DFT results

bare Ru(0001), reaction [C2H5O]* + Hf(NEtMe)4 → NEtMe* + [C2H5O]Hf(NEtMe)3 (Hf(NEtMe)4 = tetrakis(ethylmethylamido)hafnium) at a full inhibitor layer of ethanol (bound by EtOH → C2H5O* + ½ H2; 5.7 per nm²), less one molecule per cell,, 1.57 nm² cell | r²SCAN+rVV10 (remark: not checked against measurements; the separated products may be too high) | net reaction energy with reactants and products at infinite separation 0.69 eV
surface reaction CF3C(O)CCO_ads → CC(CF3)O_ads + CO_ads over Ir(211) | r²SCAN+rVV10//rev-vdW-DF2 (remark: not checked against measurements) | reaction energy with each species adsorbed separately -1.40 eV
a-Al2O3 (7.2 OH/nm²), reaction Mo(CO)6 → Mo(CO)5* + CO at a full inhibitor layer of ethanol (bound by EtOH + OH* → C2H5O* + H2O; 5.4 per nm²), lateral cell area: 1.11 nm² | rev-vdW-DF2//r²SCAN+rVV10 (remark: not checked against measurements; a surface atom is drawn up, over an unknown barrier; one patch of a glass that a learned potential made; the slab has a lower form) | reaction energy from the separated reactants to the adsorbed products 2.00 eV | net reaction energy with reactants and products at infinite separation 2.06 eV
*CCHCHO → *CCHCO + *H over Cu(111) | RPBE//rev-vdW-DF2 (remark: not checked against measurements) | reaction energy with each species adsorbed separately 0.63 eV